Relaxed structures from a DFT study of EtSH adsorbed on AlN(10-10), with one F on each top Al and one H on each top N

They can include metastable forms and reference structures, such as a clean host or a free molecule. Learned potentials proposed many of the starting structures, and made any amorphous part.

A slab (Al48C2F12H18N48S), relaxed in r2SCAN+rVV10 with the first 60 atoms held:
129
Lattice="10.556 0 0 -4.6852 8.7729 0 0 0 33" pbc="T T F"
F 1.662 0.183 5
F 4.399 1.645 5
F 7.137 3.107 5
F -0.681 4.57 5
F 2.057 6.031 5
F 4.794 7.494 5
H 8.136 1.237 5.637
H 0.318 2.699 5.636
H 3.056 4.161 5.636
H 5.794 5.623 5.637
H -2.025 7.085 5.637
H 0.713 8.548 5.637
Al 1.38 0.71 6.552
N 8.307 0.917 6.597
Al 4.118 2.172 6.552
N 0.489 2.379 6.597
Al 6.856 3.635 6.552
N 3.227 3.841 6.597
Al -0.963 5.097 6.552
N 5.964 5.304 6.597
Al 1.775 6.559 6.552
N -1.854 6.766 6.597
Al 4.513 8.021 6.552
N 0.884 8.228 6.597
Al 6.636 0.751 7.45
Al -1.182 2.213 7.45
Al 1.556 3.675 7.45
Al 4.294 5.137 7.45
Al -3.524 6.599 7.45
Al -0.787 8.061 7.45
N 3.015 0.944 7.467
N 5.753 2.406 7.467
N -2.066 3.868 7.467
N 0.672 5.33 7.467
N 3.41 6.792 7.467
N -4.408 8.254 7.467
N 6.924 0.213 9.236
N -0.894 1.675 9.236
N 1.843 3.137 9.236
N 4.581 4.599 9.236
N -3.237 6.062 9.236
N -0.499 7.524 9.236
Al 0 0 9.25
Al 2.738 1.462 9.25
Al 5.476 2.924 9.25
Al -2.342 4.386 9.25
Al 0.395 5.848 9.25
Al 3.133 7.311 9.25
Al 5.278 0.001 10.14
Al 8.015 1.463 10.14
Al 0.197 2.925 10.14
Al 2.935 4.387 10.14
Al 5.673 5.849 10.14
Al -2.146 7.311 10.14
N 1.646 0.213 10.15
N 4.383 1.675 10.15
N 7.121 3.137 10.151
N -0.697 4.6 10.151
N 2.041 6.062 10.15
N 4.779 7.524 10.15
Al 1.369 0.732 11.94
N 8.293 0.944 11.93
Al 4.106 2.194 11.939
N 0.475 2.406 11.93
Al 6.844 3.655 11.94
N 3.211 3.868 11.93
Al -0.973 5.119 11.94
N 5.95 5.33 11.93
Al 1.765 6.581 11.941
N -1.867 6.793 11.929
Al 4.501 8.042 11.941
N 0.87 8.254 11.929
Al 6.648 0.729 12.83
N 3.014 0.945 12.845
Al -1.17 2.191 12.83
N 5.752 2.404 12.839
Al 1.567 3.655 12.831
N -2.063 3.867 12.839
Al 4.302 5.12 12.828
N 0.673 5.33 12.845
Al -3.514 6.582 12.826
N 3.408 6.795 12.847
Al -0.776 8.043 12.828
N -4.408 8.256 12.842
Al 10.543 0.012 14.631
N 6.925 0.211 14.616
Al 2.727 1.482 14.631
N -0.893 1.671 14.616
Al 5.461 2.946 14.62
N 1.842 3.136 14.617
Al -2.352 4.41 14.619
N 4.577 4.598 14.609
Al 0.386 5.869 14.63
N -3.231 6.063 14.606
Al 3.129 7.331 14.64
N -0.498 7.524 14.612
N 1.66 0.186 15.482
Al 8.019 1.454 15.518
N 4.398 1.65 15.481
Al 0.206 2.902 15.528
N 7.13 3.12 15.456
Al 2.946 4.368 15.528
N -0.683 4.572 15.48
Al 5.687 5.827 15.517
N 2.054 6.035 15.486
Al -2.134 7.292 15.52
N 4.797 7.49 15.477
Al 0.605 8.754 15.528
H 1.475 0.485 16.446
H 4.232 1.972 16.441
H 6.966 3.428 16.421
H -0.857 4.891 16.44
H 1.887 6.356 16.447
H 4.72 7.759 16.479
F 8.236 1.052 17.113
F 0.483 2.392 17.093
F 3.23 3.846 17.084
F 5.993 5.265 17.058
F -1.849 6.765 17.076
F 0.867 8.226 17.084
H -0.128 0.545 18.68
S 5.187 8.101 18.799
H -3.221 6.995 18.936
H 5.549 5.316 19.524
C 6.551 7.228 19.652
C 5.995 5.962 20.281
H -3.609 7.901 20.412
H 6.8 5.407 20.765
H 5.237 6.194 21.029

A slab (Al48C2F12H18N48S), relaxed in r2SCAN+rVV10 with the first 60 atoms held:
129
Lattice="10.556 0 0 -4.6852 8.7729 0 0 0 33" pbc="T T F"
F 1.662 0.183 5
F 4.399 1.645 5
F 7.137 3.107 5
F -0.681 4.57 5
F 2.057 6.031 5
F 4.794 7.494 5
H 8.136 1.237 5.637
H 0.318 2.699 5.636
H 3.056 4.161 5.636
H 5.794 5.623 5.637
H -2.025 7.085 5.637
H 0.713 8.548 5.637
Al 1.38 0.71 6.552
N 8.307 0.917 6.597
Al 4.118 2.172 6.552
N 0.489 2.379 6.597
Al 6.856 3.635 6.552
N 3.227 3.841 6.597
Al -0.963 5.097 6.552
N 5.964 5.304 6.597
Al 1.775 6.559 6.552
N -1.854 6.766 6.597
Al 4.513 8.021 6.552
N 0.884 8.228 6.597
Al 6.636 0.751 7.45
Al -1.182 2.213 7.45
Al 1.556 3.675 7.45
Al 4.294 5.137 7.45
Al -3.524 6.599 7.45
Al -0.787 8.061 7.45
N 3.015 0.944 7.467
N 5.753 2.406 7.467
N -2.066 3.868 7.467
N 0.672 5.33 7.467
N 3.41 6.792 7.467
N -4.408 8.254 7.467
N 6.924 0.213 9.236
N -0.894 1.675 9.236
N 1.843 3.137 9.236
N 4.581 4.599 9.236
N -3.237 6.062 9.236
N -0.499 7.524 9.236
Al 0 0 9.25
Al 2.738 1.462 9.25
Al 5.476 2.924 9.25
Al -2.342 4.386 9.25
Al 0.395 5.848 9.25
Al 3.133 7.311 9.25
Al 5.278 0.001 10.14
Al 8.015 1.463 10.14
Al 0.197 2.925 10.14
Al 2.935 4.387 10.14
Al 5.673 5.849 10.14
Al -2.146 7.311 10.14
N 1.646 0.213 10.15
N 4.383 1.675 10.15
N 7.121 3.137 10.151
N -0.697 4.6 10.151
N 2.041 6.062 10.15
N 4.779 7.524 10.15
Al 1.367 0.731 11.94
N 8.293 0.945 11.929
Al 4.107 2.194 11.94
N 0.474 2.406 11.931
Al 6.844 3.656 11.941
N 3.212 3.868 11.93
Al -0.975 5.117 11.94
N 5.951 5.331 11.929
Al 1.764 6.58 11.939
N -1.869 6.791 11.929
Al 4.502 8.043 11.939
N 0.87 8.255 11.93
Al 6.646 0.734 12.827
N 3.013 0.944 12.838
Al -1.171 2.192 12.832
N 5.752 2.408 12.845
Al 1.568 3.653 12.831
N -2.066 3.867 12.844
Al 4.305 5.117 12.828
N 0.672 5.328 12.839
Al -3.515 6.58 12.83
N 3.412 6.792 12.84
Al -0.778 8.043 12.827
N -4.41 8.255 12.846
Al -0.009 0.019 14.634
N 6.927 0.216 14.608
Al 2.732 1.476 14.625
N -0.893 1.674 14.619
Al 5.462 2.943 14.634
N 1.847 3.134 14.619
Al -2.353 4.408 14.627
N 4.581 4.599 14.613
Al 0.381 5.869 14.62
N 7.316 6.061 14.614
Al 3.123 7.334 14.622
N -0.502 7.52 14.61
N 1.661 0.183 15.479
Al 8.024 1.444 15.526
N 4.402 1.644 15.466
Al 0.21 2.905 15.53
N 7.136 3.114 15.481
Al 2.943 4.379 15.518
N -0.681 4.572 15.476
Al 5.683 5.827 15.529
N 2.05 6.043 15.461
Al -2.133 7.29 15.529
N 4.79 7.496 15.485
Al 0.604 8.75 15.517
H 1.538 0.504 16.447
H 6.967 3.432 16.442
H -0.854 4.899 16.434
H 1.884 6.355 16.424
H 4.617 7.814 16.445
H 4.173 1.857 16.452
F 8.285 0.933 17.09
F 0.477 2.408 17.097
F 3.194 3.976 17.112
F 5.956 5.292 17.084
F -1.853 6.725 17.07
F 0.925 8.205 17.062
H 5.025 2.817 18.32
S 3.332 1.134 18.653
H 2.55 2.224 18.739
H 5.675 1.232 18.789
C 4.914 1.98 19.015
C 5.015 2.465 20.448
H 5.989 2.93 20.616
H 4.245 3.206 20.664
H 4.9 1.638 21.149
